First-principles data

transition-state theory with Eckart tunneling on ωB97M-V//ωB97X-D3(BJ) gives the gas-phase abstraction Ru(Me-amd)2(CO)2 + CH3 → Ru(CH3NC(CH3)NCH2)(Me-amd)(CO)2 + CH4 (Me-amd: N,N'-dimethylacetamidinate) (remark: not checked against measurements) a log₁₀ of the second-order rate constant (cm³ molecule⁻¹ s⁻¹) in the infinite-pressure limit at 100 °C of -17.5, a log₁₀ of the second-order rate constant (cm³ molecule⁻¹ s⁻¹) in the infinite-pressure limit at 200 °C of -16.7, a log₁₀ of the second-order rate constant (cm³ molecule⁻¹ s⁻¹) in the infinite-pressure limit at 300 °C of -16.1 and a log₁₀ of the second-order rate constant (cm³ molecule⁻¹ s⁻¹) in the infinite-pressure limit at 400 °C of -15.6.

transition-state theory with Eckart tunneling on r²SCAN-D4//ωB97X-D3(BJ) predicts that the gas-phase oxidative addition Ru(Me-amd)2(CO) + Si2H6 → Ru(Me-amd)2(SiH3)2(CO) (Me-amd: N,N'-dimethylacetamidinate) (remark: the same calculation in ωB97M-V missed its lab check on rates; overstated, as the saddle lies below the reactants; may be far slower at low pressure) has a log₁₀ of the second-order rate constant (cm³ molecule⁻¹ s⁻¹) in the infinite-pressure limit at 100 °C of -14.1, a log₁₀ of the second-order rate constant (cm³ molecule⁻¹ s⁻¹) in the infinite-pressure limit at 200 °C of -14.3, a log₁₀ of the second-order rate constant (cm³ molecule⁻¹ s⁻¹) in the infinite-pressure limit at 300 °C of -14.5 and a log₁₀ of the second-order rate constant (cm³ molecule⁻¹ s⁻¹) in the infinite-pressure limit at 400 °C of -14.5.

transition-state theory with Eckart tunneling on ωB97M-V//ωB97X-D3(BJ) predicts that the gas-phase insertion pathway from RhH(CO)₄ + SiHCl to Rh(SiH₂Cl)(CO)₄ (remark: this method missed its lab check on rates; may be far slower at low pressure) has a log₁₀ of the second-order rate constant (cm³ molecule⁻¹ s⁻¹) in the infinite-pressure limit at 100 °C of -15.1, a log₁₀ of the second-order rate constant (cm³ molecule⁻¹ s⁻¹) in the infinite-pressure limit at 200 °C of -14.9, a log₁₀ of the second-order rate constant (cm³ molecule⁻¹ s⁻¹) in the infinite-pressure limit at 300 °C of -14.8 and a log₁₀ of the second-order rate constant (cm³ molecule⁻¹ s⁻¹) in the infinite-pressure limit at 400 °C of -14.6.

transition-state theory with Eckart tunneling on PW6B95-D3(BJ)//ωB97X-D3(BJ) gives the protolysis of Ta(C5H5)(CO)4 with HBr in the gas phase, yielding TaBr(CO)₄ + CpH (remark: the same calculation in ωB97M-V missed its lab check on rates) a log₁₀ of the second-order rate constant (cm³ molecule⁻¹ s⁻¹) in the infinite-pressure limit at 100 °C of -33.1, a log₁₀ of the second-order rate constant (cm³ molecule⁻¹ s⁻¹) in the infinite-pressure limit at 200 °C of -29.0, a log₁₀ of the second-order rate constant (cm³ molecule⁻¹ s⁻¹) in the infinite-pressure limit at 300 °C of -26.3 and a log₁₀ of the second-order rate constant (cm³ molecule⁻¹ s⁻¹) in the infinite-pressure limit at 400 °C of -24.4.

transition-state theory with Eckart tunneling on ωB97M-V//ωB97X-D3(BJ) predicts that the gas-phase ligand exchange SiCl(CH3)3 + GeH4 → SiH(CH3)3 + GeH3Cl (remark: not checked against measurements) has a log₁₀ of the second-order rate constant (cm³ molecule⁻¹ s⁻¹) in the infinite-pressure limit at 100 °C of -42.8, a log₁₀ of the second-order rate constant (cm³ molecule⁻¹ s⁻¹) in the infinite-pressure limit at 200 °C of -36.5, a log₁₀ of the second-order rate constant (cm³ molecule⁻¹ s⁻¹) in the infinite-pressure limit at 300 °C of -32.3 and a log₁₀ of the second-order rate constant (cm³ molecule⁻¹ s⁻¹) in the infinite-pressure limit at 400 °C of -29.4.

transition-state theory with Eckart tunneling on PW6B95-D3(BJ)//ωB97X-D3(BJ) gives the gas-phase abstraction Pt(CH3)2(cod) + NH2 → Pt(CH2)(CH3)(cod) + NH3 (cod: 1,5-cyclooctadiene) (remark: not checked against measurements) a log₁₀ of the second-order rate constant (cm³ molecule⁻¹ s⁻¹) in the infinite-pressure limit at 100 °C of -14.6, a log₁₀ of the second-order rate constant (cm³ molecule⁻¹ s⁻¹) in the infinite-pressure limit at 200 °C of -14.4, a log₁₀ of the second-order rate constant (cm³ molecule⁻¹ s⁻¹) in the infinite-pressure limit at 300 °C of -14.2 and a log₁₀ of the second-order rate constant (cm³ molecule⁻¹ s⁻¹) in the infinite-pressure limit at 400 °C of -14.0.

transition-state theory with Eckart tunneling on PW6B95-D3(BJ)//ωB97X-D3(BJ) gives the gas-phase abstraction Rh(MeCp)(chd) + Cl → Rh(cyclo[C(CH2)CHCHCHCH])(chd) + HCl (chd: 1,3-cyclohexadiene) (remark: not checked against measurements; in ωB97M-V at 300 °C it's limited by collisions, so only an upper bound; a lower saddle may exist; overstated, as the saddle lies below the reactants; the pair may be trapped as a complex) a log₁₀ of the second-order rate constant (cm³ molecule⁻¹ s⁻¹) in the infinite-pressure limit at 100 °C of -9.4, a log₁₀ of the second-order rate constant (cm³ molecule⁻¹ s⁻¹) in the infinite-pressure limit at 200 °C of -9.4, a log₁₀ of the second-order rate constant (cm³ molecule⁻¹ s⁻¹) in the infinite-pressure limit at 300 °C of -9.3 and a log₁₀ of the second-order rate constant (cm³ molecule⁻¹ s⁻¹) in the infinite-pressure limit at 400 °C of -9.3.

transition-state theory with Eckart tunneling on PBE0-D3(BJ)//ωB97X-D3(BJ) predicts that the metathesis reaction SiBr₂(CH₃)₂ + Al(CH₃)₃ → SiBr(CH₃)₃ + Al(CH₃)₂Br in the gas phase (remark: not checked against measurements) has a log₁₀ of the second-order rate constant (cm³ molecule⁻¹ s⁻¹) in the infinite-pressure limit at 100 °C of -27.4, a log₁₀ of the second-order rate constant (cm³ molecule⁻¹ s⁻¹) in the infinite-pressure limit at 200 °C of -24.9, a log₁₀ of the second-order rate constant (cm³ molecule⁻¹ s⁻¹) in the infinite-pressure limit at 300 °C of -23.3 and a log₁₀ of the second-order rate constant (cm³ molecule⁻¹ s⁻¹) in the infinite-pressure limit at 400 °C of -22.1.

transition-state theory with Eckart tunneling on PBE0-D3(BJ)//ωB97X-D3(BJ) predicts that the gas-phase abstraction Al(CH₃CH(CH₃)O)(CH₃)₂ + NH₂ -> Al(CH₃CH(CH₂)O)(CH₃)₂ + NH₃ (remark: overstated, as the saddle lies below the reactants) has a log₁₀ of the second-order rate constant (cm³ molecule⁻¹ s⁻¹) in the infinite-pressure limit at 100 °C of -9.2, a log₁₀ of the second-order rate constant (cm³ molecule⁻¹ s⁻¹) in the infinite-pressure limit at 200 °C of -9.2, a log₁₀ of the second-order rate constant (cm³ molecule⁻¹ s⁻¹) in the infinite-pressure limit at 300 °C of -9.4 and a log₁₀ of the second-order rate constant (cm³ molecule⁻¹ s⁻¹) in the infinite-pressure limit at 400 °C of -9.8.

transition-state theory with Eckart tunneling on r²SCAN-D4//ωB97X-D3(BJ) (ωB97X-V for some structures) gives the gas-phase protolysis Ni(dmap)2 + CH3OH → Ni(CH3O)(dmap) + Hdmap (Hdmap: 1-dimethylamino-2-propanol, dmap: 1-dimethylamino-2-propoxide) (remark: the same calculation in ωB97M-V missed its lab check on rates; in ωB97M-V at 300 °C it's limited by the products' separation, so only an upper bound; needs a change of spin, so may be far slower; another path, which needs no crossing of spins, may set the rate; overstated, as the saddle lies below the reactants) a log10(k∞/cm³ molecule⁻¹ s⁻¹) at 100 °C on the triplet surface of -18.4, a log10(k∞/cm³ molecule⁻¹ s⁻¹) at 200 °C on the triplet surface of -15.7, a log10(k∞/cm³ molecule⁻¹ s⁻¹) at 300 °C on the triplet surface of -13.9 and a log10(k∞/cm³ molecule⁻¹ s⁻¹) at 400 °C on the triplet surface of -12.7.

transition-state theory with Eckart tunneling on r²SCAN-D4//ωB97X-D3(BJ) predicts that the gas-phase ligand exchange SiH2I2 + SiH2I2 → SiHI3 + SiH3I (remark: not checked against measurements) has a log₁₀ of the second-order rate constant (cm³ molecule⁻¹ s⁻¹) in the infinite-pressure limit at 100 °C of -37.3, a log₁₀ of the second-order rate constant (cm³ molecule⁻¹ s⁻¹) in the infinite-pressure limit at 200 °C of -32.6, a log₁₀ of the second-order rate constant (cm³ molecule⁻¹ s⁻¹) in the infinite-pressure limit at 300 °C of -29.6 and a log₁₀ of the second-order rate constant (cm³ molecule⁻¹ s⁻¹) in the infinite-pressure limit at 400 °C of -27.4.

transition-state theory with Eckart tunneling on PBE0-D3(BJ)//ωB97X-D3(BJ) predicts that the gas-phase abstraction Ru(cod)(CO)3 + OH → Ru(cyclo[CH2CH2CHCHCH2CHCHCH])(CO)3 + H2O (cod: 1,5-cyclooctadiene) (remark: not checked against measurements; overstated, as the saddle lies below the reactants) has a log₁₀ of the second-order rate constant (cm³ molecule⁻¹ s⁻¹) in the infinite-pressure limit at 100 °C of -9.9, a log₁₀ of the second-order rate constant (cm³ molecule⁻¹ s⁻¹) in the infinite-pressure limit at 200 °C of -10.5, a log₁₀ of the second-order rate constant (cm³ molecule⁻¹ s⁻¹) in the infinite-pressure limit at 300 °C of -10.9 and a log₁₀ of the second-order rate constant (cm³ molecule⁻¹ s⁻¹) in the infinite-pressure limit at 400 °C of -11.1.